Computed values

Crystal; Symmetry; System; Functional; Result
orthorhombic Mo2GaB2; No. 59; Vac_Ga^{0} defect, Ga-rich; r2SCAN meta-GGA; defect formation enthalpy ΔH_f 0.1 eV
monoclinic Li3CaMgPN4; No. 11; -; HSEsol; volume 10 Å3/atom